DFT results

gaseous ScH(iPr)2⁻, doublet, rearranged, anion of: hydridodiisopropylscandium by ωB97X-D3(BJ) -> shortest Sc-H distance 1.919 Å, shortest Sc-C distance 2.242 Å